Simulation summary

## tetragonal LaNbO4, vanadium-on-niobium substitution
r2SCAN with HSE06 band edges results
remark: further charges may be stable; Its formation energy is below zero at every Fermi level, so either the crystal takes up this defect in bulk, or a competing phase that would limit it isn't listed
lattice reorganization energy λ (h⁺ capture, initial q = -1): 1.05 eV
mean phonon energy ħω for hole capture at q = -1: 80 meV
lower limit of the Huang-Rhys parameter for hole capture at q = -1: 13.1
emission linewidth at 300 K for hole capture by the -1 charge state: 0.71 eV